Computed values

| formula | symmetry | functional | CIELAB lightness | a* (CIELAB colour) | colour coordinate b* | colour coordinate C* (CIELAB) |
|---|---|---|---|---|---|---|
| NiAlON | P4/nmm | r2SCAN | 67 | -8 | 6 | 10 |
| ScMg14Zr | P4/mmm | r2SCAN | 87 | 2 | 2 | 3 |
| V8Al4C3N | P-3m1 | r2SCAN | 73 | -4 | -4 | 5 |
| V3WCr2 | P4/mmm | r2SCAN | 80 | -1 | 0.00 | 1 |
| Zr2TiNi4P4 | Pm | r2SCAN | 76 | -1 | 4 | 4 |
| Ag3Hf3S8 | R-3m | r2SCAN | 59 | 1 | -8 | 8 |
| Ca3Rh2As4 | C2/m | r2SCAN | 76 | 1 | 4 | 4 |
| V3Mo | Fm-3m | r2SCAN | 81 | -1 | 3 | 3 |